Calculated properties

compound	functional	Ti-N internuclear distance to the outgoing ligand in the undissociated reactant [Å]	cumulative Wiberg-Mayer bond order of the leaving ligand to the remaining fragment	relaxed force constant of the breaking bond [N/m]	q_Bader(LG), reactant (LG = leaving group) [e]	unrelaxed electronic dissociation energy [kJ mol⁻¹]
the gas-phase reaction Ti(NHtBu)4 → Ti(NHtBu)3 + NHtBu	PBE0-D3(BJ)	1.904	0.99	295	-0.54	376
gas-phase reaction Ti(NCO)4 → Ti(NCO)3 + NCO	PBE0-D3(BJ)	1.866	0.90	346	-0.58	438
gas-phase reaction TiCl4(NH3) → TiCl4 + NH3	PBE0-D3(BJ)	2.273	0.33	83	0.10	114
gas-phase reaction Ti(NMe2)3(OSiH3) → Ti(NMe2)2(OSiH3) + NMe2	PBE0-D3(BJ)	1.884	1.01	323	-0.49	355